Computed values

HISS run on Fe16InGa in C2/m finished: magnetic moment per atom = 2.5 Bohr magnetons per atom
LDA run on trigonal U2AsN2 (11-20) in P-3m1, no. 164, 5.7 Å film finished: magnetic moment per atom = 0.5 Bohr magnetons per atom
PBEsol run on tetragonal Co-Pt compound CoPt (101) in I41/amd, no. 141, 10.0 Å film finished: magnetic moment per atom = 1.2 Bohr magnetons per atom
PBEsol run on CoNi5In2 in I4/mmm finished: magnetic moment per atom = 0.3 Bohr magnetons per atom